According to HSE06 (relaxed in HSE06), F on O's site in amorphous InGaZnO4 (at an O site originally bonded to Ga at 1.84 Å, Ga at 1.88 Å, Zn at 2.03 Å, Fermi level at the conduction band minimum, against ½F2 and ½O2) (remark: a learned potential made the glass; not checked against measurements; one site in one model; includes a lasting rearrangement of the glass) has a formation energy (charge -1) of 1.66 eV.